Calculated properties

C30H10Eu4O26 [No. 2] by r2SCAN+rVV10 → electron density of states mass 8.1 m_e, effective density of conduction states at 300 K 5.8e+20 per cm³, distance to the next conduction band of its spin 0.00 eV, distance to the conduction bottom of the other spin 2.61 eV, hole mass 6.7 m_e, hole density of states mass 6.0 m_e
MnSiPO [No. 26] by DFT-r2SCAN → volume 16.4 Å³/atom
Ba2PdAl7 [P-4m2] by DFT-r2SCAN → formation energy -0.36 eV/atom
La2YZrO [No. 123] by r2SCAN+rVV10 → reflectance (450 nm) 59 %, reflectance (550 nm) 63 %, reflectance (633 nm) 66 %, reflectance (650 nm) 66 %
C16H28Cl2F6P2Pd [No. 2] by r2SCAN+rVV10 → electron mass (along c) 5.0 m_e
Rb2ZnSnTe4 [No. 121] by r2SCAN+rVV10 → mean Bader charge (Rb) 0.78 e, mean Bader charge (Zn) 0.61 e, mean Bader charge (Sn) 0.82 e, mean Bader charge (Te) -0.74 e
Sr2ScIrO6 [No. 12] by DFT-r2SCAN → mean spins with what they induce (Ir) 1.99 μB
ordered AmSe1.75S0.25 [No. 1] by DFT-r2SCAN → states at the Fermi level 0.98 per eV per atom
C5H9CdClN2S3 [P-1] by r2SCAN+rVV10 → elastic constant (C45) -0.2 GPa, elastic constant (C46) -0.1 GPa, elastic constant (C56) -0.1 GPa
Li2SrUTe4 [P2/m] by r2SCAN+rVV10 → sizes of spin moments (with spin-orbit coupling, U) 2.02 μB
Ni6InBi [No. 123] by DFT-r2SCAN → reflectance (450 nm) 50 %, reflectance (550 nm) 61 %, reflectance (633 nm) 69 %, reflectance (650 nm) 70 %
BiNiRhO6 [No. 102] by DFT-HSE06 → calculated band gap 1.11 eV
Tl2Mg(SeO3)2 [No. 166] by r2SCAN with spin–orbit coupling → valence spin splitting 0.00 meV, valence spin splitting coefficient α 0.00 eV Å, conduction spin splitting 0.00 meV, conduction spin splitting coefficient α 0.00 eV Å
olivine-type CaCoGeO4 by r2SCAN+U → electron effective mass 0.42 m_e
Er5Tl3 [No. 140] by DFT-r2SCAN → wavelength (dip in reflectance) 460 nm, reflectance (dip in reflectance) 30 %
Ba2H2O [No. 72] by r2SCAN+rVV10 → mean Bader basin volume (Ba) 30.3 Å³, mean Bader basin volume (O) 20.1 Å³, mean Bader basin volume (H) 18.7 Å³
MoMn2GeN [P4/mbm] by DFT-r2SCAN → states at the Fermi level per eV per atom of its element (Mo 4d) 0.98, states at the Fermi level per eV per atom of its element (Mn 3d) 0.49, states at the Fermi level per eV per atom of its element (Ge 4s) 0.035, states at the Fermi level per eV per atom of its element (Ge 4p) 0.20, states at the Fermi level per eV per atom of its element (N 2p) 0.078
Li4Yb(BO3)2 [No. 58] by DFT-r2SCAN → electrons per atom (filled shells, Yb 5d) 0.9, band centre from the Fermi level (filled shells, Yb 5d) -8.06 eV, electrons per atom (filled shells, Yb 4f) 13.8, band centre from the Fermi level (filled shells, Yb 4f) -0.13 eV, electrons per atom (filled shells, B 2p) 1.1, band centre from the Fermi level (filled shells, B 2p) -9.32 eV
Pd2Ag5Au2 [P-1] by DFT-r2SCAN → colour CIELAB (L*) 81, colour CIELAB (a*) 2, colour CIELAB (b*) 6, colour CIELAB (C*) 6
C14H16BrNO4 [No. 4] by r2SCAN+rVV10 → volume 9.6 Å³/atom
Sr5Mg19Si12 [No. 189] by DFT-r2SCAN → volume 22.2 Å³/atom
Cs3U2Ge2O11 [P21/c] by r2SCAN+U → electrons per atom (filled shells, Ge 4s) 0.6, band centre from the valence band top (filled shells, Ge 4s) -7.92 eV, electrons per atom (filled shells, Ge 4p) 1.0, band centre from the valence band top (filled shells, Ge 4p) -4.85 eV, electrons per atom (filled shells, O 2p) 4.8, band centre from the valence band top (filled shells, O 2p) -3.05 eV
Ca2YZn9 [No. 166] by DFT-r2SCAN → interband ε2 (0.5 eV) 80, interband ε2 (0.75 eV) 41, interband ε2 (1 eV) 41, interband ε2 (1.25 eV) 41, interband ε2 (1.5 eV) 29, interband ε2 (2 eV) 15
SrCu2Si [No. 166] by DFT-r2SCAN → mean Bader charge (Sr) 1.34 e, mean Bader charge (Cu) -0.42 e, mean Bader charge (Si) -0.51 e